BaAgGa6 (space group P4/mmm, tetragonal); PET-OMat-S (machine-learned potential); K_0 48 GPa